monoclinic ZrTiI6 in C2/m | r2SCAN+U+rVV10 | EFG tensor eigenvalue V_zz for Zr -3.00 ×10²¹ V/m² | zirconium electric field gradient (EFG) asymmetry parameter 0.10 | Zr quadrupolar coupling constant C_Q (absolute value) 12.8 MHz | max. NQR freq. (Zr) 3.82 MHz | EFG tensor eigenvalue V_zz for Ti 5.35 ×10²¹ V/m² | titanium electric field gradient (EFG) asymmetry parameter 0.61